OFR2 run on Al3IrMg2 (space group P63/mmc), Ir_Al^{0}, 36-atom supercell, elemental reference states (remark: doubtful: it includes the strain energy of another functional's geometry) finished: E_f = -0.87 eV
r²SCAN+rVV10 run on Mg4Sc5Al (space group P4/mmm), neutral Sc-on-Al antisite, 40-atom cell, from the pure elements finished: E_f = 1.41 eV
HSE06 hybrid DFT run on BiCO3, V_C^{0} in a sheet, 40-atom supercell, elemental reference states (remark: doubtful: it includes the strain energy of another functional's geometry) finished: E_f = 9.17 eV
r2SCAN meta-GGA run on (1 0 0)-oriented Be2GeP4Sn surface (space group I-4), 5.3 Å slab (remark: doubtful: the cells may differ in a second way, such as a distortion that only some of them made, so their differences needn't come from the stated change) finished: surface energy = 0.99 J m⁻²